When Nb1 Ti2 Zr1 in Pbcm, no. 57 is calculated with r2SCAN (remark: the magnetic order is undecided), the largest atomic moment is 0.36 μB, the magnetisation is 0.00 T, the size of the spin polarisation at Fermi level is 0.00 % and the lead of parallel spins over the best other order is -2 meV per magnetic atom. When In1 O5 Ti1 Y1 in P-4m2, no. 115 is calculated with r2SCAN, the volume is 12.2 Å³/atom. We ran HSE06 on Lu2ScCr6N9 in R-3 and found that its Young's modulus in HSE06 is 445 GPa, its shear modulus is 186.4 GPa and its bulk modulus in HSE06 is 241 GPa. When La2 Pd1 S5 in Pbam, no. 55 is calculated with r²SCAN+rVV10, the density is 5.29 g/cm³, the cohesive energy is 5.22 eV/atom and the states at Fermi level is 0.053 per eV per atom.